* C16H10ZnN4O2 [P-1], +1.2% uniaxial strain along [100]: GAM (remark: doubtful) reciprocal of the direction-averaged inverse hole effective mass 4.906 m₀
* RbMgP [P4/nmm, #129]: rSCAN reciprocal of the direction-averaged inverse hole effective mass 0.762 m₀
* C16H6S6 [C2/c, #15], under 0.5 GPa: r²SCAN+D4 reciprocal of the direction-averaged inverse hole effective mass 1.212 m₀
* Bi2Si2O7 [Fd-3m, #227]: TM (remark: doubtful) reciprocal of the direction-averaged inverse hole effective mass 2.514 m₀
* Na3SiTe3 [C2/m, #12]: DFT-PBEsol reciprocal of the direction-averaged inverse hole effective mass 0.805 m₀
* RbKCuAs [P21/m, #11]: DFT-PBEsol (remark: doubtful) reciprocal of the direction-averaged inverse hole effective mass 2.130 m₀
* InGaSSe [Pmn21], +2% biaxial strain in the (001) plane, other dimensions held: DFT-PBEsol (remark: doubtful: it relaxed to a cell whose proportions differ from the given one's by over 8%) reciprocal of the direction-averaged inverse hole effective mass 0.533 m₀, total energy per atom referenced to zero strain 3.448 meV per atom, average of the two in-plane principal stresses (tension taken as positive) 1.377 GPa
* Rb2TeCl4Br2 [I4/mmm, #139], +1.6% [110] uniaxial strain, lateral dimensions fixed: DFT-r2SCAN reciprocal of the direction-averaged inverse hole effective mass 1.329 m₀, total energy per atom referenced to zero strain 0.310 meV per atom, tension-positive uniaxial stress 0.320 GPa
* Cs3SF [Pm-3m, #221]: TM reciprocal of the direction-averaged inverse hole effective mass 0.866 m₀, median optical transition energy E_med 5.927 eV
* C5H12N2S [P21/c, #14]: MS0 reciprocal of the direction-averaged inverse hole effective mass 3.450 m₀
* thortveitite-type zinc pyrovanadate, ε_biax = -3% in the (001) plane: DFT-PBEsol (remark: doubtful: it relaxed to a cell whose proportions differ from the given one's by over 8%) reciprocal of the direction-averaged inverse hole effective mass 2.423 m₀, total energy per atom referenced to zero strain 10.31 meV per atom, average of the two in-plane principal stresses (tension taken as positive) -4.525 GPa
* tellurite (tellurium dioxide), -0.8% axial strain in the [001] direction: r²SCAN+D3(BJ) reciprocal of the direction-averaged inverse hole effective mass 0.926 m₀
* Ba2LaNbO6 [C2/m, #12]: DFT-HSE06 (remark: doubtful) reciprocal of the direction-averaged inverse hole effective mass 2.801 m₀
* C3H6Cl6Si3 [P-1, #2], under 1 GPa: r²SCAN+D3(BJ) reciprocal of the direction-averaged inverse hole effective mass 2.708 m₀
* 15R-zinc sulphide [R3m, #160], +1.5% shear, axes [1-100] and [11-20]: DFT-r2SCAN reciprocal of the direction-averaged inverse hole effective mass 0.443 m₀, total energy per atom referenced to zero strain 0.460 meV per atom, shear stress 0.516 GPa [experiment: unstrained ZnS (phase not stated): hole mass = 0.57 m_e (weighted average)]
* perovskite KNiF3 [Pm-3m], -0.75% biaxial strain in the (001) plane: DFT-r2SCAN (remark: doubtful) reciprocal of the direction-averaged inverse hole effective mass 7.773 m₀
* AlSbSe [P21/m, #11], cell parameters taken from AlAsSe: rev-vdW-DF2 (remark: doubtful) reciprocal of the direction-averaged inverse hole effective mass 0.272 m₀
* CH4N2Se [P4/nmm, #129], under 2 GPa: rev-vdW-DF2 (remark: doubtful) reciprocal of the direction-averaged inverse hole effective mass 1.581 m₀
* C4H5BrAtN3 [P-1, #2]: optB86b-vdW (remark: doubtful) reciprocal of the direction-averaged inverse hole effective mass 4.775 m₀
* zinc aluminate spinel [Fd-3m, #227], -0.5% axial strain in the [110] direction: DFT-PBEsol (remark: doubtful) reciprocal of the direction-averaged inverse hole effective mass 0.884 m₀
* C3H5NSe2 [P-1, #2]: DFT (LDA) reciprocal of the direction-averaged inverse hole effective mass 1.438 m₀
* Y3InS6 [Cmc21, #36], -2.25% [100] uniaxial strain, lateral dimensions fixed: DFT-PBEsol (remark: doubtful) reciprocal of the direction-averaged inverse hole effective mass 0.581 m₀
* SiClF3 (trifluorochlorosilane) [Cmc21, #36], under 3 GPa: DFT (LDA) (remark: doubtful) reciprocal of the direction-averaged inverse hole effective mass 2.490 m₀
* MgBeZn4S6 [Cm], +2% uniaxial strain along [100]: DFT-PBEsol reciprocal of the direction-averaged inverse hole effective mass 0.559 m₀, total energy per atom referenced to zero strain 1.971 meV per atom, tension-positive uniaxial stress 1.775 GPa